First-principles data

[DFT (PBEsol)] hexagonal Y3PdZn3Si2 [No. 189]: lowest ω_opt(Γ) (< 0 if imaginary) = 111.0 cm^-1
[DFT (r2SCAN)] ScHfCu [I4mm]: cell volume per atom = 19.0 Å^3/atom
[DFT (r2SCAN)] ZnCd5S2SeTe3 [Cm]: cell volume per atom = 29.6 Å^3/atom
[DD-RSH-CAM] monoclinic Ba2SiSe4 [No. 11]: calculated largest eigenvalue gap in the neighborhood of the Fermi level = 3.863 eV, calculated energy of the lowest unoccupied state relative to the highest occupied state = 3.863 eV